formula	symmetry	system	functional	remark	result
3C-SiC	F-43m	Mg on Si's site, 3C polytype, charge 0, spin 1, about C3v symmetry, nucleus: Mg with 4 C at 2.04 to 2.14 Å, part of the defect, 2.13 Å from the atom with the most spin	HSE06	the isotropic part lacks core polarization	²⁵Mg principal hyperfine coupling constant of smallest magnitude 8.63 MHz; intermediate-magnitude principal value of the ²⁵Mg hyperfine tensor 8.63 MHz; largest-magnitude principal value of the ²⁵Mg hyperfine tensor 14.3 MHz
the reaction CH3CH2I* → CH2CH2I* + H* on Ir(111) precovered with 2.5 Me-amd per nm²	-	1.61 nm² cell, Me-amd: N,N'-dimethylacetamidinate	r²SCAN+rVV10//rev-vdW-DF2	the same calculation in rev-vdW-DF2 missed its lab check on clean surfaces' barriers	activation energy (E_a) relative to the adsorbed reactant state 0.80 eV; activation barrier for the back reaction starting from separately adsorbed products 1.01 eV; transition-state energy relative to the gas-phase reactant -0.11 eV
beta-Ga2O3	-	Ag_Ga center, S = 1/2 center of charge -1 and roughly C1 symmetry, on the Ga site coordinated by 6 O at 2.00 Å on average	HSE06	-	summed spin population Σρ(Ag) 0.56 electrons; summed spin population Σρ(Ga) 0.00 electrons; summed spin population Σρ(O) 0.44 electrons
initially bare Al(100), after adsorbing 3.1 N per nm²	-	reaction NH3(g) → N(surface) + 3/2 H2(g), 1.27 nm² cell	RPBE//r²SCAN+rVV10	r2SCAN+rVV10 missed its lab check; a rebuilt layer, which a real surface needn't reach	average ΔE of reaction over the coverage range from zero to the present coverage -0.26 eV
a-InGaZnO4 obtained at a quenching rate of 3 K ps⁻¹	-	H atom (neighbours In at 1.93 Å (which has 5 O), In at 2.02 Å (4 O); nearest O at 2.63 and 2.63 Å) at an O vacancy holding two H (charge +2; as one H on metal and a hydroxyl; the missing O was bonded to 2 In and 2 Zn; nearest metals In at 2.1 Å, In at 2.1 Å, Zn at 2.2 Å, Zn at 2.5 Å and Ga at 3.4 Å)	r²SCAN	such values missed their lab check, which had only other elements; a learned potential made the glass; the sign means little, as η is near 1	NQCC C_Q for ²H 0.029 MHz; asymmetry η_Q of the quadrupole coupling tensor 0.93
SiO2 on the {0001} faces of 4H-SiC	-	added F atom (bonded to 2 Si at 1.69 to 1.84 Å with an angle of 167°; 1.0 Å into the amorphous SiO2 from the interface at the Si face (0001) of 4H-SiC) at an O vacancy with added F (charge +1; 0.9 Å into the amorphous SiO2 from the interface at the Si face (0001) of 4H-SiC) in a stack	HSE06	one small model of the interface	IAO-derived net atomic charge q(F) in the ground state -0.45 e
bare rutile SnO2(110)	-	ordered monolayer of the thiol C11H24S (R-SH → RS* + H*, R = undecyl, H* on a surface anion)	r²SCAN+rVV10 on rev-vdW-DF2 geometries	this kind of calculation missed its lab check; sensitive to the slab's thickness	most stable coverage by energy per molecule (among 2.33, 3.11 and 4.66) 2.33 molecules/nm²
MoCl5 on an otherwise clean Ta(110) surface	-	0.81 intact molecules per nm²	r²SCAN+rVV10	at best metastable, as a reacted form is lower in r2SCAN+rVV10	minimum Mo-Ta distance between adsorbate Mo and surface Ta 2.62 Å; minimum Cl-Ta distance between adsorbate Cl and surface Ta 2.59 Å; largest change in d(Mo–Cl) from the free to the adsorbed molecule 0.346 Å
HfSSe (Se-Hf-S from the top) on ZrS2 in the AbC CbA stacking	-	sites labeled bottom to top, uppercase for anions and lowercase for cations, strained to the same lattice parameter	HSE06-D3(BJ) on r²SCAN+rVV10 geometries	not checked against measurements; sensitive to the layer spacing, which this method didn't relax	E_tot − E_tot(AbC AcB stacking) 100.02 meV per unit cell
Cu substituting for Sc at the coincidence interface of Al3Sc(111) with N-terminated WC-type TaN(0001)	-	one solute atom per 0.87 nm², matched at 1:4 surface cells, rotated by 0°, TaN strained by -1.6% and -1.6%	r²SCAN	not checked against measurements; an idealized interface, with no sites tried inside the TaN; the conductor would break within itself first; the fracture surfaces are metastable	ΔE_seg (substitutional site in bulk Al3Sc → TaN fracture surface, < 0 if bound) 0.42 eV
single Ti adatom at an A step (with a square microfacet) of Pt(111)	-	-	transition-state theory on PBEsol	the same calculation in r2SCAN+rVV10 missed its lab check on barriers; the prefactor is assumed, and may be tenfold off	exchange rate per path for step descent at 25 °C 2e+09 s⁻¹; exchange rate per path for step descent at 100 °C 9.1e+09 s⁻¹; exchange rate per path for step descent at 250 °C 5.2e+10 s⁻¹; exchange rate per path for step descent at 400 °C 1.4e+11 s⁻¹
the gas-phase protolysis SnH2(CH3)2 + H2 → SnH3(CH3) + CH4	-	-	ωB97M-V//ωB97X-D3(BJ)	-	Eckart tunnelling factor κ at 100 °C for the highest TS 360; Eckart tunnelling factor κ at 200 °C for the highest TS 9; Eckart tunnelling factor κ at 300 °C for the highest TS 3.5; Eckart tunnelling factor κ at 400 °C for the highest TS 2.3
amorphous oxide with a metal composition of In:Ga:Zn = 2:1:1	-	Ga atom (bonded to 4 O at 1.81 to 1.95 Å) (the lower in coupling of 2 such), defect-free, melt-quenched sample 8	HSE06 on r²SCAN geometries	such values missed their lab check; a learned potential made the glass	⁷¹Ga quadrupolar coupling constant C_Q 16.1 MHz
otherwise H-terminated Si(110)	-	band of the antisymmetric Ge-H stretch of GeH3 bonded to Ge (2 modes per cell) at the reacting site after the step Ge2H6(g) → GeH3* + GeH3* (at two bonded surface atoms (bare Ge and bare Ge)), 1.3 nm² supercell	GGA-PBEsol	not checked against measurements; the product may have lower forms	I_IR per cell (E ⊥ surface) 5.0 km/mol
SiH3CH3 adsorbed on Si-terminated C54-TiSi2(111) precovered with 3.7 N(CH3)2 per nm²	-	1.36 nm² cell	RPBE//rev-vdW-DF2	the same calculation in rev-vdW-DF2 missed its lab check on clean surfaces; it binds differently on the clean surface	ΔE_ads relative to the clean surface (positive = weaker adsorption) -0.04 eV
aqueous H2O2/HCl oxidation of the edge SiF2-Si bond on an H-terminated Si10 cage representing Si(100)	-	multi-step oxidation pathway, 3 extra explicit waters, 1 mol L⁻¹ pre-associated etchant	LC-ωPBE-D3(BJ)/SMD//B3LYP-D4	this method missed its lab check	G_rel of the reactant complex (RC) at 25 °C, with the infinitely separated reactants set to zero 30.2 kJ/mol; ΔG(separated reactants → intermediate adduct) at 25 °C 65.6 kJ/mol; Gibbs energy of the second transition state relative to the separated reactants (2 Si-O bonds form, Si-Si breaks, O-O breaks and H transfer, 25 °C) 85.9 kJ/mol; relative free energy of the product complex (PC) at 25 °C, with the sum of the isolated reactants set to zero -493.3 kJ/mol